DFT results

formula; symmetry; method; formation energy referenced to the F-43m phases of AlN and InN [meV atom⁻¹]
ordered Al0.5In0.5N; P-4m2, No. 115; optB88-vdW; 65.03